AM05 predicts that intermetallic AuCu4 (space group I4/m, no. 87) has a volume of 12.5 Å³ per atom.
HSE06 predicts that sodium lutetium oxide (Na3LuO3) (space group Pm-3m, no. 221) has a formation energy of -2.17 eV per atom.
r²SCAN gives ordered Sc0.25Al0.5Ga0.25N (space group Pmm2, no. 25) (with the lattice vectors of YAl2GaN4) (remark: without LO-TO splitting) a highest zone-center phonon frequency of 678 cm⁻¹.
r²SCAN gives Rh3Pd3Zn3In2Ga (space group Cmm2, no. 35) a mean distance from In to its 14 nearest neighbours of 2.882 Å.